First-principles data

[r²SCAN] orthorhombic Al6Mn, -2.4% uniaxial strain along [010]: d_max from Mn to its first coordination shell = 2.599 angstrom, mean ε_trans = 0.613 %